{"compound": "TiNbMo6", "space_group": "Amm2", "method": "r2SCAN", "V/N [Å3/atom]": 15.9}